DFT results

La2TaIr4Ge3 [P-4m2] by DFT-r2SCAN => reflection dip wavelength λ_dip 540 nm, R_min at the reflectivity dip 41 %
La3Al2Sn4 [C2/m] by DFT-r2SCAN => reflection dip wavelength λ_dip 520 nm, R_min at the reflectivity dip 45 %
YSc3C2Se2 [P3m1] by DFT-r2SCAN => reflection dip wavelength λ_dip 410 nm, R_min at the reflectivity dip 28 %
V4AlSiC2 [P-6m2] by DFT-r2SCAN => reflection dip wavelength λ_dip 550 nm, R_min at the reflectivity dip 43 %
La2Pd4AgSn3 [P-4m2] by DFT-r2SCAN => reflection dip wavelength λ_dip 440 nm, R_min at the reflectivity dip 35 %
MgInTe2 [R-3m] by r²SCAN+rVV10 => reflection dip wavelength λ_dip 420 nm, R_min at the reflectivity dip 23 %
YNi3Al2 [P6/mmm] by DFT-r2SCAN => reflection dip wavelength λ_dip 510 nm, R_min at the reflectivity dip 38 %
La2Rh3IrGa4 [P-4m2] by DFT-r2SCAN => reflection dip wavelength λ_dip 630 nm, R_min at the reflectivity dip 52 %